DFT results

RhAl3O6 (R3, No. 146), ion: O, by: vacancy, charge: 0, directions: 1; r2SCAN (on a learned potential's structures, which DFT didn't relax again where its forces were small, with any size correction from that potential's own relaxations); migration barrier for O by vacancies in a neutral cell along the easiest path: 2.54 eV